{"compound": "Pt3SeTe5", "space_group": "P31m", "system": "neutral Te-on-Pt antisite, 27-atom cell", "method": "DFT-r2SCAN", "average DOS within approximately ±0.4 eV of the Fermi level [states/eV per atom]": 0.382}
{"compound": "tetragonal Ga3Rh", "space_group": "P42/mnm", "method": "DFT-HSE06", "average DOS within approximately ±0.4 eV of the Fermi level [states/eV per atom]": 0.154}